DFT results

HfMo3W2N6 [P3m1, #156] by r2SCAN → computed band gap 0.00 eV
Ti8AgPdZn2 [I4/mmm, #139], -1% uniaxial strain parallel to [001] by r²SCAN+D3(BJ)-ATM → volume per atom 16.1 Å³ per atom